borophosphosilicate glass (Si28B6P4O75, B:P:Si = 3:2:14), one triplet O2 molecule by transition-state theory on r2SCAN on r2SCAN+rVV10 geometries (remark: not checked against measurements; the glass is a bond-switching model; the search can miss sites where the gas takes an electron or reacts; uncertain by an order of magnitude or more; a real film may be far more permeable) => log10 of the permeability in mol/(m s Pa) (dilute gas, 25 °C, median over 5 cells) -27.8, log10 of the permeability in mol/(m s Pa) (dilute gas, 200 °C, median over 5 cells) -23.1, log10 of the permeability in mol/(m s Pa) (dilute gas, 400 °C, median over 5 cells) -20.6, log10 of the permeability in mol/(m s Pa) (dilute gas, 900 °C, median over 5 cells) -18.0
bare Mo(110), ordered monolayer of the thiol C6H5F9S (R-SH → RS* + ½ H2, R = 1H,1H,2H,2H-perfluorohexyl), 2.38 molecules per nm², 1 per cell by BEEF-vdW on rev-vdW-DF2 geometries (remark: this kind of calculation missed its lab check; such changes were mostly too negative) => change in work function on coating -0.66 eV
rutile TiO2, (100) film strained 25% of the way to the lattice of RhO2, space group Pnnm, the ideal rutile cell's axes by LDA (remark: the same calculation in r2SCAN+rVV10 missed its lab check; functionals disagree on whether it's polar; r2SCAN+rVV10 missed a lab check of how strain shifts anatase's soft mode; undoped rutile TiO2 comes out much too soft) => soft-mode frequency along a 117 cm-1, soft-mode frequency along b 121 cm-1, soft-mode frequency along c 91 cm-1, soft-mode share of the ionic permittivity along a 0.98, soft-mode share of the ionic permittivity along b 0.98, soft-mode share of the ionic permittivity along c 1
a-Ga2O3, O atom (neighbours Ga at 1.84 Å (which has 4 O), Ga at 1.87 Å (4 O), Ga at 2.01 Å (5 O)), defect-free, melt-quenched sample 4, broadened by 1 eV, energy scale aligned to the experimental peak of ZnO by LAK with a full core hole on r2SCAN geometries (remark: such values missed their lab check; a learned potential made the glass) => onset of the O K-edge absorption (where the cross-section reaches 0.25 Mb) 532.65 eV, centroid of the O K-edge absorption (over 528 to 548 eV) 539.20 eV, peak energy of the O K-edge absorption (1st of 3 peaks) 534.2 eV, peak energy of the O K-edge absorption (2nd of 3 peaks) 539.1 eV, peak energy of the O K-edge absorption (3rd of 3 peaks) 546.0 eV
bcc W(110) / Ir2Si-terminated MnP-type IrSi(101) junction, bottom-to-top order, commensurate at 15:4 surface unit cells, ≤2.4% strain, close-packed directions aligned by r2SCAN (remark: this method missed its lab check; an idealized interface; a lower structure may exist) => work of adhesion (between the lower W and the upper IrSi) 4.29 J/m²
clean (0001) surface of ruthenium, reaction Ru(EtCp)2 → C14H17Ru* + H* (by C-H scission; Ru(EtCp)2 = bis(ethylcyclopentadienyl)ruthenium) at a full inhibitor layer of trichloro(propyl)silane (bound by Si(nPr)Cl3 → SiC3H7Cl* + 2 Cl*; 1.3 per nm²), 10 Pa gas pressure, 1.57 nm² cell by transition-state theory on rev-vdW-DF2//r2SCAN+rVV10 (remark: not checked against measurements; from a constrained structure, not a true saddle; the inhibitors move aside, over an unknown barrier; with estimated vibrations) => Arrhenius activation energy of the reaction from the adsorbed state (250 °C) 0.64 eV, log10 of the rate constant of the reaction from the adsorbed state in s⁻¹ (250 °C) 6.9, log10 of the reverse rate constant in s⁻¹ (250 °C) -0.7, log10 of the reaction probability per collision (250 °C) 0.0
gas-phase DEA channel GeH2(OH) + e⁻ → GeH2⁻ + OH by r2SCAN-D4//ωB97X-D3(BJ) (remark: not checked against measurements) => thermochemical threshold energy at 0 K 2.00 eV
monoclinic HfO2 (P2_1/c), Fe_Hf, charge 0, spin 2, about C1 symmetry, nucleus: O with 3 Hf at 2.09 to 2.19 Å and 1 Fe at 2.26 Å, 2.26 Å from the atom with the most spin by r2SCAN on HSE06 geometries (remark: the ground state is unsure) => quadrupole coupling eQVzz/h of ¹⁷O -1.36 MHz, net spin on the atom (in its Voronoi cell) 0.067 electrons
isolated Be⁰–Br⁰ atom pair, sign convention: + for a positive Br end, state: lowest found by scalar-relativistic r2SCAN => dipole moment (0.1 Å apart) 1.26 D, dipole moment (0.125 Å apart) 0.93 D, dipole moment (0.15 Å apart) 0.69 D, dipole moment (0.2 Å apart) 0.42 D, dipole moment (0.25 Å apart) 0.51 D, dipole moment (0.3 Å apart) 0.64 D
gas-phase electron-impact dissociative ionization BaF2 + e⁻ → F⁺ + BaF + 2e⁻ by PBE0-D3(BJ)//ωB97X-D3(BJ) (remark: not checked against measurements) => thermochemical threshold energy at 0 K 23.33 eV
wurtzite ZnO (P63mc), Mo on Zn's site by HSE06 => zero phonon line (electron capture at charge +3) 1.30 eV, relaxation energy (electron capture at charge +3) 0.83 eV, mean phonon energy (electron capture at charge +3) 80 meV, classical barrier to nonradiative capture (electron capture at charge +3) 0.06 eV
zinc-blende GaP (F-43m), Ti_Ga, charge +1, defect conc. 1E20 cm-3, w/o free-carrier scattering by PBEsol (partly with r2SCAN force constants) + T-matrix and Boltzmann transport (remark: the same calculation in r2SCAN missed its lab check on dopants that give free carriers; the defect's scattering is probably a little low; from a small supercell, whose images affect the defect strongly) => lattice thermal conductivity at 200 K 58.1 W/(m K), lattice thermal conductivity at 400 K 32.5 W/(m K), lattice thermal conductivity at 600 K 23.0 W/(m K)
bare a-InGaZnO4 surface, surface Ga atom (bonded to 3 O, and to F of the adsorbate; 1.8 Å below the adsorbate-free surface's top heavy atom) beside reacted XeF2 (split into Xe (on Zn) and 2 × F (on Ga)), surface coverage 0.86 nm⁻² by PBEsol ΔSCF on r2SCAN+rVV10 geometries (remark: its lab check passed, but had no case like this; one small patch, and a learned potential made the glass; other products may be lower) => core-level Ga 2p3/2 binding-energy shift (relative to the substrate's own line) 0.48 eV
substitutional Cl on the O site in amorphous In-Zn-O (In:Zn = 2:1), mean over sites, Fermi level at the conduction band minimum, against ½Cl2 and ½O2 by HSE06 (relaxed in HSE06) (remark: a learned potential made the glass; not checked against measurements; some sites trap no further electrons) => formation energy (charge +1) 1.02 eV
copper at the coincidence-lattice interface between Ru(0001) and the Si-terminated (111) face of cubic 3C-SiC, substituting on the most compressed Ru site, one solute atom per 0.76 nm², matched at 4:3 surface cells, rotated by 30°, SiC strained by 1.4% and 1.4% by r2SCAN (remark: not checked against measurements; an idealized interface, with no sites tried inside the SiC) => segregation energy from a substitutional site in bulk Ru (negative if bound) -0.09 eV
polar orthorhombic (Pca21) HfO2 with Al on 3.12% of the cation sites, Gd on 3.12% of the cation sites and compensating vacancies on 1.56% of the O sites, stress-free, one quasi-random Hf30AlGdO63 cell, uniform polarization reversal with oxygen crossing the cation planes, through Pbcm by HSE06 on r2SCAN+rVV10 geometries (remark: not checked against measurements) => switching barrier 174.9 meV per formula unit
gas-phase dissociative ionization e⁻ + Ru(chd)(CO)2 → Ru(chd)(CO)⁺ + CO + 2 e⁻, chd: 1,3-cyclohexadiene by PBE0-D3(BJ)//ωB97X-D3(BJ) (remark: not checked against measurements) => thermochemical threshold energy at 0 K 8.67 eV
periodic stack of TiO2 and GeO2 (100) layers sharing one rutile lattice, 1 and 1 cation planes in turn, stress-free, space group Cmmm, the ideal rutile cell's axes by PBEsol on r2SCAN+rVV10 geometries (remark: not checked against measurements) => mean Born effective charge of O along a -2.50 e, mean Born effective charge of O along b -2.50 e, mean Born effective charge of O along c -3.00 e
InAs:Cd (F-43m, N_Cd = 2.8×10²⁰ cm⁻³, 1.56% of In sites), non-SOC calculation, ordered array of charge-neutral dopants, undoped r2SCAN+rVV10 cell parameters by TASK on r2SCAN geometries (remark: not checked against measurements) => number of free holes per dopant 1
β-Si3N4, P_N, +1 charge state, spin-1/2, at the N site with 3 Si neighbors at an average distance of 1.73 Å, near-C_3h symmetry by HSE06 (remark: this charge is never the stable one) => net spin on all the N atoms 0.33 electrons, net spin on all the P atoms 0.64 electrons, net spin on all the Si atoms 0.04 electrons
aqueous Si-O scission with H2PO4⁻ as the etching species (Si(OSiH3)2(OH)-OSiH3 cluster for SiO2), 1 M etchant, 3 more waters treated explicitly, associative channel by ωB97M-V/SMD//B3LYP-D4 (remark: this method missed its lab check) => electronic energy of the reactant complex relative to the separated reactants -56.3 kJ/mol, electronic energy of the first transition state relative to the separated reactants (Si-O forms) -33.8 kJ/mol, electronic energy of the intermediate relative to the separated reactants (adduct) -41.6 kJ/mol, electronic energy of the second transition state relative to the separated reactants (Si-O breaks and H transfer) -11.8 kJ/mol, electronic energy of the product complex relative to the separated reactants -48.2 kJ/mol
amorphous In-Ga-Zn oxide (In:Ga:Zn = 1:2:1), O atom (bonded to 2 In, 1 Ga and 1 Zn; 3.92 Å from the defect) at interstitial H (charge -1; as H on metal; nearest metals Ga at 1.7 Å, Zn at 1.7 Å, Ga at 2.5 Å, Zn at 2.7 Å and Ga at 3.0 Å) by LAK on r2SCAN geometries (remark: such values missed their lab check; a learned potential made the glass; usually not the lowest form at this charge; includes a lasting rearrangement of the glass) => quadrupole coupling C_Q of ¹⁷O -1.47 MHz
a-InGaZnO (In:Ga:Zn = 5:1:6), Zn atom (bonded to 4 O; 3.16 Å from the defect) at interstitial H (charge -1; as H on metal; nearest metals Zn at 1.7 Å, Zn at 1.8 Å, Zn at 2.7 Å, Zn at 3.1 Å and Zn at 3.2 Å) by r2SCAN (remark: such values missed their lab check; a learned potential made the glass; usually not the lowest form at this charge) => quadrupole coupling C_Q of ⁶⁷Zn 23.9 MHz, field-gradient asymmetry η 0.25
wz-Al0.75Sc0.25N with Si and compensating vacancies on 6.25% and 2.08% of the cation lattice sites, respectively, 0 GPa, Al32Sc12Si3N48 quasirandom supercell, single configuration by r2SCAN+rVV10 => density 3.349 g/cm³, effective polar phonon frequency (perpendicular to c) 617 cm-1, effective polar phonon frequency (along c) 511 cm-1